Formula & Space group & Method & Result \\
\hline
RhAl$_{4}$Ge & I4$_{1}$/amd & r²SCAN & PDOS(E$_{F}$) of rhodium 4d orbitals per eV per atom of Rh 0.14; PDOS(E$_{F}$) of aluminum 3p orbitals per eV per atom of Al 0.23; PDOS(E$_{F}$) of germanium 4s orbitals per eV per atom of Ge 0.029; PDOS(E$_{F}$) of germanium 4p orbitals per eV per atom of Ge 0.25 \\
MgZrZn$_{11}$ & C2/m & r²SCAN & R at λ = 450 nm 65 %; R at λ = 550 nm 62 %; R at λ = 633 nm 59 %; R at λ = 650 nm 59 % \\